Task: estimate the HSE06 result for monoclinic vanadium rhenium oxide V5Re5O24 [No. 5].
Answer: theoretical min. direct gap 1.22 eV, ρ 4.69 g/cm^3 and decomposition energy (negative if stable) 60 meV per atom

Task: estimate the HSE06 result for triclinic Li2C2O4·8H2O [No. 2].
Answer: theoretical min. direct gap 5.34 eV

Task: estimate the HSE06 result for tetragonal titanium ruthenium oxide TiRuO4 [No. 109].
Answer: theoretical min. direct gap 1.83 eV

Task: estimate the r2SCAN result for rhombohedral magnesium iridium oxide Mg3IrO6 [No. 148].
Answer: theoretical min. direct gap 0.79 eV

Q: What does r2SCAN give for Y2ZnRuO6 [P21/m]?
A: The theoretical min. direct gap is 0.78 eV.

Q: What does HSE06 give for tetragonal radium manganese nitride RaMn2N2 [No. 139]?
A: The theoretical min. direct gap is 1.61 eV.

Task: estimate the HSE06 result for orthorhombic SiB2O5 [No. 19].
Answer: theoretical min. direct gap 8.35 eV

Task: estimate the HSE06 result for rhombohedral vanadium tungsten oxide V6WO12 [No. 148].
Answer: theoretical min. direct gap 2.05 eV

Task: estimate the HSE06 result for rhombohedral Ge4Te3S [No. 160].
Answer: theoretical min. direct gap 0.26 eV and theoretical band gap including spin-orbit coupling 0.19 eV

Q: What does HSE06 give for half-Heusler YNiSb?
A: The theoretical min. direct gap is 1.50 eV.

Q: What does r2SCAN give for tetragonal lithium beryllium chloride Li2BeCl4 [No. 122]?
A: The theoretical min. direct gap is 7.02 eV.

Q: What does HSE06 give for Sb5B24O2N22Br6F [P1]?
A: The theoretical min. direct gap is 1.21 eV.

Task: estimate the HSE06 result for rhombohedral barium ruthenium fluoride BaRuF6 [No. 148].
Answer: theoretical min. direct gap 2.48 eV

Q: What does r2SCAN+rVV10 give for monoclinic In4As2S3 [No. 9]?
A: The theoretical min. direct gap is 1.05 eV.

Q: What does r2SCAN+U give for triclinic Li10Fe6V(PO4)8 [No. 1]?
A: The theoretical min. direct gap is 2.23 eV.

Task: estimate the r2SCAN+rVV10 result for monoclinic bismuth manganese tin sulfide Bi2MnSnS6 [No. 14].
Answer: theoretical min. direct gap 0.67 eV